First-principles data

Formula, Case, Method, Remark, TS energy vs. gas-phase reactant [eV]
Cp2MoH2_ads → CpMoH2_ads + Cp_ads on Mo(110) precovered with 6.8 nm⁻² of O, A = 1.75 nm², optB88-vdW//rev-vdW-DF2, the same calculation in rev-vdW-DF2 missed its lab check on clean surfaces' barriers, -3.48
the reaction Ir(CH2CHCH2)(CO)3* → Ir(CH2CHCH)(CO)3* + H* on Ir(111) precovered with 3.1 CH2CHCH2 per nm², 1.61 nm² cell, r²SCAN+rVV10//rev-vdW-DF2, "the same calculation in rev-vdW-DF2 missed its lab check on clean surfaces' barriers; the barrier may be far too high, as the path may not begin at the reactant's lowest pose", -3.01
"H transfer from adsorbed CH3OH to the surface, leaving adsorbed CH3O, on Rh(111) already bearing 1.9 MeCp ligands per square nanometer", A = 1.57 nm², optB88-vdW//rev-vdW-DF2, the same calculation in rev-vdW-DF2 missed its lab check on clean surfaces' barriers; any barrier to entering the layer is left out, 0.06
the reaction RuCp2* → Ru(cyclo[CCHCHCHCH])(Cp)* + H* on Ru(10-15) precovered with 1.8 (Cp) per nm², 1.69 nm² cell, optB88-vdW//rev-vdW-DF2, the same calculation in rev-vdW-DF2 missed its lab check on clean surfaces' barriers, -2.06
the reaction Al(N(CH3)2)3* → Al(N(CH3)2)2* + N(CH3)2* on Al/Ni-terminated NiAl(110) precovered with 2.4 Me-amd per nm², "1.64 nm² cell, Me-amd: N,N'-dimethylacetamidinate", rev-vdW-DF2, this method missed its lab check on clean surfaces' barriers; the saddle has no imaginary mode on a rigid slab; any barrier to entering the layer is left out, -0.46